r2SCAN meta-GGA run on ScTaC2 (I41/amd) finished: magnetic moment = 0.00 μB per atom
r2SCAN meta-GGA run on Ni17CuSn4Se4 (P4mm) (remark: the magnetic order is undecided) finished: magnetic moment = 0.04 μB per atom
r2SCAN meta-GGA run on PaTaC2 (Pnma) finished: magnetic moment = 0.00 μB per atom
r2SCAN meta-GGA run on TaNiGa (Cmcm) finished: magnetic moment = 0.28 μB per atom
r2SCAN meta-GGA run on Sn5Te6 (P-1) finished: magnetic moment = 0.00 μB per atom
HSE06 hybrid DFT run on Li10BaLa4Al4SiO20 (Cm) finished: magnetic moment = 0.00 μB per atom
r2SCAN meta-GGA run on SrHf20Se12 (P21/m) finished: magnetic moment = 0.00 μB per atom
r2SCAN meta-GGA run on Ta3In (Pm-3n) finished: magnetic moment = 0.00 μB per atom
r2SCAN meta-GGA run on CoIrSi2 (P21/m) finished: magnetic moment = 0.00 μB per atom
r2SCAN meta-GGA run on Nb3Cu2Tl2 (I4/mmm) finished: magnetic moment = 0.00 μB per atom
r2SCAN meta-GGA run on Co21PdAl17Te2 (P3m1) (remark: the magnetic order is undecided) finished: magnetic moment = 0.27 μB per atom
r2SCAN meta-GGA run on Sr3InNb8O16 (P21/m) finished: magnetic moment = 0.00 μB per atom
HSEsol run on BeAlGeN3 (P21) finished: magnetic moment = 0.00 μB per atom
r2SCAN meta-GGA run on Lu2N (P63/mmc) (remark: the magnetic order is undecided) finished: magnetic moment = 0.04 μB per atom
r2SCAN meta-GGA run on Hf16Ni31CdAl16 (I-43m) finished: magnetic moment = 0.00 μB per atom
r2SCAN meta-GGA run on Mg9Sb2PN3 (P4/mmm) finished: magnetic moment = 0.00 μB per atom
r2SCANh run on Y16PdGa15O48 (P-1) (remark: the magnetic order is undecided) finished: magnetic moment = 0.01 μB per atom
r2SCAN+D4 run on GaTiTeSe2Cl (P-3m1) finished: magnetic moment = 0.00 μB per atom
r2SCAN meta-GGA run on K2Ca9Ni6Ru18P24 (P4mm) finished: magnetic moment = 0.00 μB per atom
r2SCAN+rVV10 run on Cs4Te3Se (Pbam) finished: magnetic moment = 0.00 μB per atom
r2SCAN meta-GGA run on Fe2RuHg (P42/mcm) finished: magnetic moment = 1.68 μB per atom
r2SCAN+rVV10 run on Ta7W (Pm-3) finished: magnetic moment = 0.00 μB per atom
r2SCAN meta-GGA run on SrCa3CdO5 (Cm) finished: magnetic moment = 0.00 μB per atom
r2SCAN+rVV10 run on WCl2F2 (Immm) finished: magnetic moment = 0.00 μB per atom
r2SCAN meta-GGA run on Sc7Hg4B12 (R-3m) finished: magnetic moment = 0.00 μB per atom
r2SCAN meta-GGA run on Li5AlSiSe2 (P-3m1) finished: magnetic moment = 0.00 μB per atom
r2SCAN meta-GGA run on RbSr3Ge2Ta2O12 (Pn-3m) finished: magnetic moment = 0.05 μB per atom
r2SCAN+U+rVV10 run on Ti5Sn2O12 (P21/m) finished: magnetic moment = 0.00 μB per atom
r2SCAN meta-GGA run on Li12Hg5CdSi6O24 (Pm) finished: magnetic moment = 0.00 μB per atom
r2SCAN meta-GGA run on TaNi4Pb (F-43m) finished: magnetic moment = 0.19 μB per atom
r2SCAN meta-GGA run on ZnB4N4 (P-3m1) finished: magnetic moment = 0.00 μB per atom
r2SCAN meta-GGA run on Re5B6 (Cmmm) finished: magnetic moment = 0.00 μB per atom